Computed values

## orthorhombic Cs6AuCd (Amm2)
r²SCAN results
width of the clear window above the lowest plasmon: 7.69 eV
width of the hyperbolic range of photon energy: 0.00 eV
chroma C*: 13
lightness L*: 59
redness a*: 9
yellowness b*: 10

## tetragonal AlTiN2 (P4/mmm)
r²SCAN+rVV10 results
width of the clear window above the lowest plasmon: 0.21 eV
width of the hyperbolic range of photon energy: 0.09 eV
chroma C*: 56
lightness L*: 57
redness a*: 48
yellowness b*: 28

## cubic Ca3InO4 (Pm-3m)
r²SCAN results
width of the clear window above the lowest plasmon: 1.26 eV
width of the hyperbolic range of photon energy: 0.00 eV
chroma C*: 26
lightness L*: 30
redness a*: 2
yellowness b*: -26

## tetragonal Li4Au2InSn (I-42d)
r²SCAN results
width of the clear window above the lowest plasmon: 0.00 eV
width of the hyperbolic range of photon energy: 0.00 eV
chroma C*: 61
lightness L*: 90
redness a*: -12
yellowness b*: 59